First-principles data

substitutional Sn on an Zn site near the amorphous Al2O3/amorphous InGaZn4O7 interface (at a depth of 0.3 Å in amorphous InGaZn4O7 from interface 1) was studied in TASK (remark: one site in one model; shallow levels aren't counted), where its q(EF = E_VBM), a-InGaZn4O7 equals 2 e and its q at EF = E_CBM of amorphous InGaZn4O7 equals 0.00 e.